## Mg2SnSiN4 (No. 4)
ωB97X results
calculated largest spacing between adjacent energy levels near the Fermi level: 8.747 eV
calculated gap between the highest occupied and lowest unoccupied levels: 8.747 eV

## Ca2PdAu (No. 123), neutral H interstitial, periodic cell with 32 atoms
r2SCAN meta-GGA results
max. displacement of host atoms: 0.097 Å